crystal  space group  system  functional  remark  result
hexagonal boron nitride  -  oxygen dopant on a nitrogen site neighboring a boron vacancy defect, charge 0, S = 1, close to C₂ᵥ site symmetry, experimental lattice parameters  PBEsol on HSE06 geometries  -  total net spin on boron atoms 0.07 electrons; total net spin on nitrogen atoms 1.87 electrons; total net spin on oxygen atoms 0.07 electrons
bare GaAs(110)  -  N atom (bonded to H and 2 C, and to Ga of the surface) of intact adsorbed HNMe2, coverage 0.74 per nm²  PBEsol ΔSCF on r2SCAN+rVV10 geometries  its lab check passed, but had no case like this  E_B(N 1s) (adsorbate-free surface E_vac = 0, calibrated to one experimental line) 405.32 eV
m-hafnium(IV) oxide  -  silicon dopant on a hafnium site neighboring a tantalum dopant on a hafnium site, charge 0, spin 1/2, about C1 symmetry, nucleus: O with 1 Ta at 2.04 Å and 2 Hf at 2.10 to 2.14 Å, 2.77 Å from the atom with the most spin  r2SCAN on HSE06 geometries  in a test radical the isotropic part was over 25% off the all-electron value  isotropic ¹⁷O HFCC -44.1 MHz; ¹⁷O dipolar hyperfine coupling T (A∥ = a_iso + 2T) -3.38 MHz
otherwise H-covered Ge(110)  -  reaction GeH3Cl(g) → GeH3* + Cl* (dissociative adsorption) at two bonded surface atoms (bare Ge and bare Ge), 1.36 nm² cell  r2SCAN+rVV10  not checked against measurements  adsorption energy before reaction, E(adsorbed) − E(separated) -0.46 eV; energy of reaction, from isolated reactants to product -2.01 eV
In-Ga-Zn oxide (amorphous, 4:1:1 metal atomic ratio)  -  In atom (bonded to 5 O; 2.77 Å from the defect) at an O vacancy (charge +2; the missing O was bonded to 2 In and 1 Ga; nearest metals In at 2.3 Å, Ga at 2.6 Å, In at 2.8 Å, Zn at 3.0 Å and In at 3.8 Å)  DFT-r2SCAN  not checked against measurements; a learned potential made the glass; without the cell's charged background, about 0.2 eV higher per unit of positive charge; with the core hole its sign may differ  initial-state In 1s core-level binding energy shift relative to the In average in the defect-free film 0.08 eV; initial-state In 1s core-level binding energy shift relative to the same atom in the defect-free structure 0.44 eV
Ga vacancy with added H near the interface of amorphous SiO2 on β-Ga2O3(-201)  -  distance into β-Ga2O3 from interface 1: 2.5 Å  DFT-r2SCAN  one site in one model; not checked against measurements  binding energy (positive if bound) relative to interstitial H 5.2 Å into the β-Ga2O3 (Fermi level at mid-gap of β-Ga2O3) 1.73 eV; binding energy (positive if bound) relative to interstitial H 5.2 Å into the β-Ga2O3 (Fermi level at the CBM of β-Ga2O3) 2.22 eV
As2Se3 in non-crystalline form  -  reaction As-As + HCl → As-Cl + H-As of one molecule with one As-As bond, at one 2.53 Å bond picked for a low product, with the attacked As bonded to 2 Se and 1 As, and the leaving As to 1 Se and 2 As at angles of 85° and 95° to the bond  PBE0-D3(BJ) on r2SCAN+rVV10 geometries  not checked against measurements; a learned potential made the glass  pre-reactive complex energy relative to the separated reactants (free molecule and empty glass) -0.07 eV
the aqueous cleavage of the Si-O bond of Si(OH)3-OC2H5 (a cluster model of deposited SiO2) by water  -  3 further explicit waters, in pure water, associative path  ωB97M-V/SMD//B3LYP-D4  this method missed its lab check  gas-phase electronic component of the free-energy barrier at 25 °C 15.9 kJ mol⁻¹; ΔΔG‡_solv (continuum model, 25 °C) 8.2 kJ mol⁻¹; ΔZPVE term in ΔG‡ (25 °C) 16.4 kJ mol⁻¹; thermal enthalpy correction to ΔG‡ (excluding ZPE) at 25 °C -6.8 kJ mol⁻¹; activation entropy term −TΔS‡ at 25 °C 60.2 kJ mol⁻¹
HNMe2 adsorbed on β-Si3N4(0001) with 6.0 Cl and 6.0 NH per nm²  -  molecularly adsorbed at 0.67 per nm²  ωB97M-V//r2SCAN+rVV10  not checked against measurements  E_slab+ads − E_slab − E_ads,free -0.33 eV
surface reaction (CH3)3CNH2_ads → (CH3)3CNH_ads + H_ads on Mo(110) with 8.0 × 10¹⁴ cm⁻² of preadsorbed Cl  -  surface cell area 1.12 nm²  harmonic transition-state theory on RPBE//rev-vdW-DF2  the layer rearranges into a higher form than its reference, and a lower one may exist; may be too fast, as any rise to the separated fragments isn't counted; the reactant is unbound in this method, so this means little  log10 of the rate constant of the forward reaction in s⁻¹ at 200 °C -2.6; log10 of the rate constant of the forward reaction in s⁻¹ at 300 °C 0.1; log10 of the rate constant of the forward reaction in s⁻¹ at 400 °C 1.9
the reaction NiCl2* → NiCl* + Cl* on Si-terminated NiSi2(111) precovered with 15.6 Si per nm²  -  1.15 nm² cell  RPBE//rev-vdW-DF2  -  saddle-point energy with respect to the gaseous reactant -2.13 eV; TS energy shift, covered minus clean surface, gas-referenced 0.05 eV
breakup of surface-bound HCOOH into adsorbed HCO and OH fragments on the (0001) face of ruthenium already carrying 5.9 CO per square nanometer  -  surface cell area 1.02 nm²  rev-vdW-DF2  this method missed its lab check on clean surfaces' barriers; any barrier to entering the layer is left out  saddle-point energy with respect to the gaseous reactant -0.48 eV
NH3 adsorbed on Al/Co-terminated CoAl(110) precovered with 6.6 AlCl per nm²  -  0.91 nm² cell  rev-vdW-DF2  this method missed its lab check on clean surfaces  chemisorption or physisorption energy (negative if bound) -0.85 eV; E_ads − E_ads(clean surface), positive if weaker 0.09 eV
zirconium(IV) oxide (ZrO2)  P4_2/nmc  cleavage fracture on (101) planes, tetragonal structure, split between layers separated by 1.17 Å, exposing O on each face  HSE06 on r2SCAN geometries  not checked against measurements  relaxed W_sep (1×1 cell, total for the two surfaces) 2.37 J/m²
In-Ga-Zn oxide (amorphous, 1:2:1 metal atomic ratio)  -  Ga atom (bonded to 5 O; 3.42 Å from the defect) at interstitial H (charge +1; as a hydroxyl; nearest metals Ga at 2.3 Å, In at 2.6 Å, Ga at 2.8 Å, Ga at 2.8 Å and Ga at 2.9 Å)  DFT-r2SCAN  such values missed their lab check; a learned potential made the glass  C_Q (e²qQ/h) of ⁷¹Ga -15.3 MHz; quadrupolar asymmetry 0.12
scandium trialuminide (Al3Sc)  Pm-3m  chlorine atoms randomly occupying aluminum lattice sites, Al-site fraction 4%, overall site fraction 2.9/100  DFT-PBEsol  -  typical nearest-neighbour Cl–Cl separation 4.38 Å; typical distance d(Cl–Sc) to the closest Sc atom 2.68 Å; typical distance d(Cl–Al) to the closest Al atom 2.54 Å; typical nearest-neighbour Sc–Sc separation 4.06 Å; typical distance d(Sc–Al) to the closest Al atom 2.86 Å; typical nearest-neighbour Al–Al separation 2.84 Å
alpha-aluminum(III) oxide  -  germanium dopant on an aluminum site neighboring a hafnium dopant on an aluminum site, charge -1, spin 1/2, about C3 symmetry, nucleus: O with 4 Al at 1.81 to 2.02 Å, 4.2 Å from the atom with the most spin, mean of 3 alike  r2SCAN on HSE06 geometries  -  site spin magnetisation (Voronoi-cell integration) 0.003 electrons
hydroxylated wurtzite ZnO(0001), with 5.6 bridging OH per nm²  -  reaction O-H* + In(acac)3 → O-In(acac)2* + Hacac (first ligand exchange), 1.08 nm² cell  HSE06-D3(BJ)//r2SCAN+rVV10  r2SCAN+rVV10 missed its lab check on barriers; a higher saddle may lie on the way; the polar slab has an unscreened field  maximum uphill energy along the full pathway through desorption, from any state to any later one 2.04 eV
gaseous BMe(OMe)  -  name: methoxo(methyl)boron  binary-encounter-Bethe (BEB) theory on Hartree-Fock orbitals with an ωB97M-V threshold  this method missed its lab check  maximum total electron-impact ionization cross section 9.08 Å²
clean AlAs(001) with a c(4×4)β surface reconstruction  -  reaction Si2H6(g) → SiH3* + SiH3* (dissociative adsorption) at the two atoms of one dimer (bare As and bare As), the block's centre dimer, cell area 1.28 nm²  rev-vdW-DF2//r2SCAN+rVV10  r2SCAN+rVV10 missed its lab check on barriers; other bonds change too  barrier ΔE‡ to the back reaction 0.78 eV
Al,W co-doped antipolar orthorhombic Pbca HfO2 with 6.25% Al and 3.12% W on the cation sites  -  zero stress, one Hf29Al2WO64 special quasirandom structure (SQS)  r2SCAN+rVV10  -  average QTAIM atomic charge of Al 2.60 e; average QTAIM atomic charge of Hf 2.73 e; average QTAIM atomic charge of W 3.14 e; average QTAIM atomic charge of O -1.37 e
gaseous Cr(CO)4(NH3)  -  name: amminetetracarbonylchromium  PBE0-D3(BJ)//ωB97X-D3(BJ)  not checked against measurements  EA_v 0.97 eV; adiabatic EA 1.21 eV; vertical detachment energy (VDE) of the anion 1.54 eV
aqueous cleavage of the Si-Si bond of SiH2-Si on an edge of a ten-atom cage cut from silicon and capped with H, as on a (100) face (a cluster model of silicon) by acid hydrolysis with H3O⁺  -  1 M etchant, +3 explicit H2O, direct reaction, no adduct formed  LC-ωPBE-D3(BJ)/SMD//B3LYP-D4  this method missed its lab check; the change with temperature is unreliable; probably too high, as the hydronium must stay beside the bond  log10(k_Eyring/s⁻¹) per bond at 80 °C with 1 mol/L etchant -15.6; log10(k_Eyring/s⁻¹) per bond at 160 °C with 1 mol/L etchant -12.2
β-carborundum  -  interstitial silicon, 3C polytype, charge 0, C2v symmetry, local vibrational mode: the 2nd highest of 4, mostly of atoms other than the defect's Si  DFT-r2SCAN  may lie within the host's longitudinal optical band  squared amplitude of the normalized mass-weighted eigenvector on a C atom close to the defect 0.37; mode KE fraction on one C (1.77 Å from defect Si) 0.36; fractional contribution to the mode kinetic energy from one Si neighbor 2.11 Å from the defect's Si 0.07; KE(defect Si)/KE(mode) 0.07
amorphous In-Zn mixed oxide with a molar In-to-Zn ratio of 5:1  -  O atom (bonded to 4 In at 2.12 to 2.63 Å), melt-quench model no. 4, without defects  r2SCAN with semicore states  such values missed their lab check; a learned potential made the glass  ¹⁷O quadrupole coupling constant (C_Q) 3.17 MHz
aqueous reaction CH3C(O)OOH + H12OSi6 (SMILES O[SiH]1[SiH2][SiH2][SiH2][SiH2][SiH2]1) → CH3COOH + H12O2Si6 (SMILES O[SiH]1O[SiH2][SiH2][SiH2][SiH2][SiH2]1)  -  non-ionized species at 1 mol·L⁻¹ in pure water, solvent not modeled explicitly  PBE0-D3(BJ)/SMD//B3LYP-D4  checked against only a few measurements  reaction free energy at 25 °C -489.3 kJ mol⁻¹
bare hexagonal La2O3(0001)  -  etch step *LaBr2 + HBr(g) → *LaBr2-Br + H (on 1 O), where Br is shared with La (HBr splitting its H-Br bond; once the site has reacted with 2 HBr), 1.20 nm² cell  r2SCAN+rVV10  charges from the smooth valence density  net Bader charge on the atoms originating from the gas, with the products adsorbed -0.09 e
reaction HI* → H* + I* on Rh(111) precovered with 1.9 (EtCp) per nm²  -  surface cell area 1.57 nm²  RPBE//rev-vdW-DF2  the saddle is mainly another motion than the bond's breaking  activation barrier for the back reaction starting from separately adsorbed products 2.10 eV
near-interface Ga dangling bond with three N back-bonds at SiO2 on both polar faces of GaN  -  0.7 Å into the GaN from interface 1, the Ga face, (0001), of GaN against SiO2, total charge 0, reaction: among the atoms of Ga-F + H2O, a step that breaks Ga-F, Ga-O and Ga-O and forms Ga-O, Ga-O and Ga-F  DFT-HSE06  one path at one site in one model; a more direct path may be much lower; not checked against measurements  forward activation energy 0.23 eV; energy of the transition state relative to the final state 1.70 eV
InAl3As4  P-43m  Ba on Al's site, an ordered alloy, with the pure elements as reservoirs  rev-vdW-DF2 with HSE06 band edges  not converged with the cell's size; not checked against measurements  formation energy with the Fermi level at midgap 1.48 eV; stable charge state q at midgap E_F -1 e
Mg_4 cluster on Si(100)-(2×1) with H on both dimer atoms, one apiece  -  lowest-energy isomer identified, without surface reaction  r2SCAN+rVV10  this method missed its lab check; rests on an intact structure that is metastable against reacting with the surface  energy per atom above the bulk-metal reference 1.20 eV; average binding energy per atom of the supported cluster, free-atom reference (positive = bound) 0.62 eV; splitting energy into 2-atom + 2-atom adsorbed clusters 0.65 eV
cerium-doped ZrO2 in the polar Pca2_1 phase, Ce on 12.5% of cation sites  -  (111) layer, +2% biaxial strain, one quasi-random Zr28Ce4O64 structure, lowest polarization-inversion path found with no constraint on the path, 32 formula units  DFT-r2SCAN  not checked against measurements; its saddle is one of uniform reversal  polarisation switching barrier 11.1 meV per formula unit